[DFT (PBEsol)] SnSi₃ (Cmcm, #63), in the unit cell of GeSi₃: shear modulus (VRH average) = 41.66 GPa, E_VRH = 112.3 GPa, Hill-averaged Poisson ratio = 0.348, polycrystalline longitudinal sound velocity = 6.612 km s⁻¹, polycrystalline shear wave velocity = 3.195 km s⁻¹, Debye temperature from elastic constants = 389.7 K
[SevenNet-l3i5 (machine-learned potential)] Ru2CoSn (P42/mmc): shear modulus (VRH average) = 32.92 GPa, E_VRH = 93.93 GPa, highest zone-center phonon frequency of the computed cell = 251.2 cm^-1, energy relative to the Fm3̄m ordering = 30.48 meV/atom, Hill-averaged Poisson ratio = 0.427
[MACE-MPA-0 (machine-learned potential)] TiCo₂Al (P4/mmm, #123): shear modulus (VRH average) = 80.00 GPa, E_VRH = 209.0 GPa, second-order elastic constant C11 = 304.6 GPa, second-order elastic constant C12 = 103.2 GPa, second-order elastic constant C13 = 148.5 GPa, second-order elastic constant C33 = 215.1 GPa
[PET-MAD-S 1.6 (machine-learned potential)] Ga₂AlAs₂Sb (Cm, #8): shear modulus (VRH average) = 36.98 GPa, E_VRH = 92.20 GPa
[DFT (PBE)] Cd₂BiTaO₆ (R3̄, #148): shear modulus (VRH average) = 61.09 GPa, E_VRH = 160.1 GPa, second-order elastic constant C11 = 249.6 GPa, second-order elastic constant C12 = 120.9 GPa, second-order elastic constant C13 = 91.98 GPa
[SevenNet-0 (machine-learned potential)] MnNiAl₄ (I4/mmm, #139): shear modulus (VRH average) = 36.83 GPa, E_VRH = 100.7 GPa
[MACE-MPA-0 (machine-learned potential)] TaNb₃P₄ (Pmm2, #25): shear modulus (VRH average) = 115.6 GPa, E_VRH = 292.6 GPa, Hill-averaged Poisson ratio = 0.266, polycrystalline longitudinal sound velocity = 6.811 km s⁻¹, polycrystalline shear wave velocity = 3.848 km s⁻¹, Debye temperature from elastic constants = 510.9 K
[MACE-MPA-0 (machine-learned potential)] CuBiO₂ (Pnma, #62): shear modulus (VRH average) = 17.81 GPa, E_VRH = 49.68 GPa, Hill-averaged Poisson ratio = 0.395, polycrystalline longitudinal sound velocity = 3.486 km s⁻¹, polycrystalline shear wave velocity = 1.455 km s⁻¹, Debye temperature from elastic constants = 198.6 K